When a neutral v_Ni center in orthorhombic Ir3 Ni1 (space group Pmmm) (32-atom simulation cell, Ir-rich chemical potentials) is calculated with r2SCAN meta-GGA, the formation energy is 1.54 eV.
When a (100) slab of orthorhombic Hf1 N1 Zr2 (space group Cmc2_1) (6.4 Å thick) is calculated with r2SCAN meta-GGA, the mean nearest-neighbour distance is 2.154 Å, the film thickness measured between the outermost atomic centers is 5.082 Å and the separation of the closest pair of atoms is 2.099 Å.
We ran HSE06 hybrid DFT on a (100) slab of tetragonal Cu2 Ga2 Y1 (space group P4/nmm) (6.1 Å thick) and found that its calculated bandgap is 0.00 eV.
We ran HSE06 hybrid DFT on the (010) surface of FeNiSe4 (space group P21/c) (11.6 Å film) (remark: doubtful: the run may have ended in a false, metastable or unconverged electronic or spin state) and found that its VBM depth below vacuum is 4.97 eV.
We ran HSE06 hybrid DFT on a (100) slab of orthorhombic ordered Ba0.5Sr0.5Au2 (space group Immm) (4.7 Å thick) (remark: doubtful) and found that its near-Fermi-level density of states (DOS, window half-width ≈ 0.2 eV) is 0.325 states/eV per atom.
When K2MnH6 (space group Fm-3m) is calculated with r2SCAN meta-GGA, the mean atomic volume is 15.0 Å^3/atom.
We ran r2SCAN+rVV10 on rhombohedral Cu2 Ni1 Sn4 (space group R-3m) and found that its near-Fermi-level density of states (DOS, window half-width ≈ 0.4 eV) is 0.383 states/eV per atom.
When a (010)-oriented slab of Cr1 Ir1 Ni1 (around 8 Å in thickness, indices relative to the ordered structure's axes) is calculated with HSE06 hybrid DFT, the near-Fermi-level density of states (DOS, window half-width ≈ 0.2 eV) is 0.563 states/eV per atom.